NiCl$_2$ in its bulk form (R-3m), etch reaction NiCl2(s) + 2 iPrOH(g) → Ni(OiPr)2(g) + 2 HCl(g)
functional: r²SCAN+rVV10
overall reaction energy per atom removed: 3.94 eV

O at the Σ11 (113) symmetric tilt boundary about [1-10] in fcc Cu, interstitial, 4.72 solute atoms/nm²
functional: PBEsol + Landauer transport
remark: the same calculation in r2SCAN missed its lab check on pure metals' clean boundaries; may not be converged
specific resistance added to the clean boundary's: 0.596 fΩ m²
specific resistance: 0.661 fΩ m²
mean electron reflection probability: 42.9 %
Landauer conductance per area: 0.6488 ×10¹⁵ S/m²

single Sn-for-Ta substitution 1.3 Å under the terminating Al plane of Al$_3$Ta(110), tin relaxes away from the ideal site
functional: rev-vdW-DF2
height of Sn above the clean surface's top atoms: 0.97 Å
displacement of Sn from the lattice site: 2.23 Å
distance from Sn to the nearest Al: 2.86 Å
Bader charge of Sn: -0.41 e
largest displacement of a host atom: 0.24 Å

gas-phase dissociative electron attachment e⁻ + NiMe2 → NiMe⁻ + CH3
functional: B2GP-PLYP-D3(BJ)//ωB97X-D3(BJ)
remark: not checked against measurements; a ground state's spin is unsure
thermochemical threshold energy at 0 K: 1.60 eV

Al$_3$O$_3$N glass, reaction Al-N + H2O → Al-OH + H-N of one molecule with one Al-N bond, attack at Al bearing 3 O and 1 N, at one 1.87 Å bond selected for a low-energy TS, leaving N attached to 4 Al with its other bonds at 87°, 116° and 129° to this one
functional: r²SCAN+rVV10
remark: a learned potential made the glass; other bonds change too
zero-point correction to the energy of the molecule beside the bond before it reacts (relative to the free gas and the empty glass): 0.12 eV

gas-phase reaction MoO2Br2 + SiH3OH → MoO2(OSiH3)Br + HBr, second reactant: a molecular model of a lone silanol, in its smallest model; surface modeled: silica
functional: CCSD(T)//ωB97X-D3(BJ)
remark: not checked against measurements
reaction enthalpy at 298 K: 7.1 kJ/mol

gaseous As(SiMe3)Cl2
functional: PBE0-D3(BJ)
dipole moment: 3.39 D
HOMO energy: -6.87 eV
theoretical HOMO-LUMO gap: 5.29 eV
zero-point energy: 300.3 kJ/mol
standard entropy at 298 K: 461 J/(mol K)
harmonic wavenumber of the strongest infrared band: 863 cm-1

HBr on Si(100)(2×1) with a single NH$_2$ and a single H on each dimer, the NH$_2$ groups aligned on one side of the row, non-dissociative adsorption, θ = 0.85 nm⁻²
functional: r²SCAN+rVV10
remark: at best metastable, as a reacted form is lower in r2SCAN+rVV10
net Bader charge on the adsorbate: -0.03 e
vacuum level shift on adsorption: 0.12 eV